DFT-r2SCAN run on calcite-type scandium orthoborate, substrate: sapphire(0001) finished: strain at the best simple match to sapphire(0001) = 0.10 %, strain at the best match to sapphire(0001) that keeps its symmetry = 0.10 %, strain at the best simple match to sapphire(0001) that keeps its symmetry = 0.10 %, smallest cell that fits sapphire(0001) within 2% = 20 Å²